DFT results

- In2TiH6 (C2/m): DFT (LDA) density of states within about 0.2 eV of the Fermi level 0.307 states/eV per atom
- CdZn2S3 (I-4m2), -1.5% biaxial strain in the (001) plane: DSH theoretical smallest direct gap 3.222 eV